{"formula": "Pt₃PdY₂Si₄", "sg": "P4̄m2", "xc": "r2SCAN meta-GGA", "imaginary part of the interband dielectric function at 0.5 eV": 53, "imaginary part of the interband dielectric function at 0.75 eV": 28, "imaginary part of the interband dielectric function at 1 eV": 23, "imaginary part of the interband dielectric function at 1.25 eV": 24, "imaginary part of the interband dielectric function at 1.5 eV": 17, "imaginary part of the interband dielectric function at 2 eV": 9.6}
{"formula": "GaAgLa₂", "sg": "Fm3̄m", "xc": "r2SCAN meta-GGA", "imaginary part of the interband dielectric function at 3 eV": 9.0, "imaginary part of the interband dielectric function at 5 eV": 6.2}
{"formula": "Ga₂Ni₃Sr", "sg": "P6/mmm", "xc": "r2SCAN meta-GGA", "imaginary part of the interband dielectric function at 0.5 eV": 52, "imaginary part of the interband dielectric function at 0.75 eV": 46, "imaginary part of the interband dielectric function at 1 eV": 50, "imaginary part of the interband dielectric function at 1.25 eV": 31, "imaginary part of the interband dielectric function at 1.5 eV": 20, "imaginary part of the interband dielectric function at 2 eV": 8.9}
{"formula": "La8CoNiRh2", "sg": "Cmmm", "xc": "r2SCAN meta-GGA", "imaginary part of the interband dielectric function at 0.5 eV": 47, "imaginary part of the interband dielectric function at 0.75 eV": 31, "imaginary part of the interband dielectric function at 1 eV": 26, "imaginary part of the interband dielectric function at 1.25 eV": 35, "imaginary part of the interband dielectric function at 1.5 eV": 31, "imaginary part of the interband dielectric function at 2 eV": 15}
{"formula": "AlZr₃B₄", "sg": "Pmmm", "xc": "r2SCAN meta-GGA", "imaginary part of the interband dielectric function at 3 eV": 15, "imaginary part of the interband dielectric function at 5 eV": 10}
{"formula": "RhFe₂", "sg": "Cmcm", "xc": "r2SCAN meta-GGA", "imaginary part of the interband dielectric function at 0.5 eV": 38, "imaginary part of the interband dielectric function at 0.75 eV": 28, "imaginary part of the interband dielectric function at 1 eV": 25, "imaginary part of the interband dielectric function at 1.25 eV": 24, "imaginary part of the interband dielectric function at 1.5 eV": 24, "imaginary part of the interband dielectric function at 2 eV": 23}
{"formula": "Zn₃CuMg₂", "sg": "R3̄m", "xc": "r2SCAN meta-GGA", "imaginary part of the interband dielectric function at 3 eV": 11, "imaginary part of the interband dielectric function at 5 eV": 2.9}
{"formula": "AlCuPdCa", "sg": "R3m", "xc": "r2SCAN meta-GGA", "imaginary part of the interband dielectric function at 0.5 eV": 39, "imaginary part of the interband dielectric function at 0.75 eV": 12, "imaginary part of the interband dielectric function at 1 eV": 8.0, "imaginary part of the interband dielectric function at 1.25 eV": 11, "imaginary part of the interband dielectric function at 1.5 eV": 5.1, "imaginary part of the interband dielectric function at 2 eV": 3.2}